Computed values

Compound; Space group; Method; Remark; Result
NaMgAsO₄; I4̄; HSE06+BSE; -; "binding energy of the lowest direct exciton 1.789 eV; energy of the lowest bright exciton 5.082 eV; refractive index at 589 nm with excitons 1.662"
Ti₃Co₂Ga₃; P6̄2m; HSE06; without LO-TO splitting; highest zone-center phonon frequency 298 cm-1